| compound | case | theory | remark | result |
|---|---|---|---|---|
| bare W(110) | reaction [C4H7O]* + MoF6 → F* + [C4H7O]MoF5* at a full inhibitor layer of butanal (bound by butanal → C4H7O* + ½ H2; 4.0 per nm²), 1.48 nm² cell, gas at 10 Pa | transition-state theory on optB88-vdW//r²SCAN+rVV10 | not checked against measurements; from a constrained structure, not a true saddle; the top may be a constrained point on the way into the layer; with estimated vibrations | base-10 logarithm of the reverse rate coefficient in s⁻¹ at 400 °C 5.8 |
| amorphous HfO2 with 6.7 OH per nm² | reaction GaCl3 → GaCl2* + Cl* at a full inhibitor layer of (dimethylamino)trimethylsilane (bound by SiMe3(NMe2) + H* → SiC3H9* + C2H7N; 2.5 per nm²), 1.19 nm² cell, gas at 10 Pa | transition-state theory on optB88-vdW//r²SCAN+rVV10 | not checked against measurements; one patch of a glass that a learned potential made; the product can fall back, so it assumes a further step that takes 1 s; with estimated vibrations | log10 of the site-normalized net reaction rate in s⁻¹ at 150 °C, with competing channels neglected -15.8; log10 of the site-normalized net reaction rate in s⁻¹ at 250 °C, with competing channels neglected -12.6; log10 of the site-normalized net reaction rate in s⁻¹ at 350 °C, with competing channels neglected -10.7 |
| amorphous SiO2 with 4.1 OH per nm² | reaction O-H* + HfCl4 → O-HfCl3* + HCl at a full inhibitor layer of (tert-butyl)(dimethylamino)dimethylsilane (bound by SiMe2(tBu)(NMe2) + H* → SiC6H15* + C2H7N; 2.1 per nm²), 1.45 nm² cell, gas at 10 Pa | transition-state theory on r²SCAN+rVV10 | not checked against measurements; one patch of a glass that a learned potential made; the slab has a lower form; with estimated vibrations | activation energy for reaction out of the adsorbed state from the Arrhenius equation at 250 °C 0.82 eV; log10 A (s⁻¹), reaction from the adsorbed state, 250 °C 13.1; log10 of the first-order rate constant for reaction of the adsorbed species, in s⁻¹, at 250 °C 5.2; base-10 logarithm of the reverse rate coefficient in s⁻¹ at 250 °C 11.3; base-10 logarithm of the reactive sticking coefficient, 250 °C -5.0 |
| bare Cu(110) | MoO2Cl2 adsorbed on a full inhibitor layer of aniline (bound by aniline → C6H6N* + ½ H2; 3.7 per nm²), 1.08 nm² cell, gas at 10 Pa | transition-state theory on rev-vdW-DF2//r²SCAN+rVV10 | not checked against measurements; it binds more strongly between the inhibitors; rates may be too high at low temperature; with estimated vibrations | log10(equilibrium coverage) of the molecularly adsorbed species at 400 °C, as a fraction of sites and with reactions neglected -8.9 |
| bare (100) face of TiN | reaction Ru(EtCp)(NC4H4) → C11H12NRu* + H* (by C-H scission, on the surface's metal atoms; Ru(EtCp)(NC4H4) = (ethylcyclopentadienyl)(pyrrolyl)ruthenium) at a full inhibitor layer of acetylacetone (enol) (bound by Hacac → C5H7O2* + ½ H2; 3.4 per nm²), 1.78 nm² slab cell, gas phase at 10 Pa | transition-state theory on r²SCAN+rVV10 | not checked against measurements; from a constrained structure, not a true saddle; with estimated vibrations | base-10 logarithm of the reactive sticking coefficient, 250 °C -44.8 |
| bare (0001) face of ruthenium | RuO4 adsorbed on a full inhibitor layer of benzaldehyde (bound by benzaldehyde → C7H5O* + ½ H2; 2.5 per nm²), surface cell area 1.57 nm² | optB88-vdW//r²SCAN+rVV10 | not checked against measurements | energy of molecular adsorption, with negative values meaning bound -1.60 eV |